Computed values

* (001)-oriented Co1 Ge1 Ni1 Si1 surface (space group No. 4), film 13.8 angstroms in thickness: DFT-PBE electronic DOS in a window of about ±0.2 eV centered on the Fermi energy 0.496 states/eV per atom
* (100)-oriented C1 N2 Nb4 surface (space group No. 139), film 8.9 angstroms in thickness: DFT (r2SCAN) electronic DOS in a window of about ±0.2 eV centered on the Fermi energy 0.478 states/eV per atom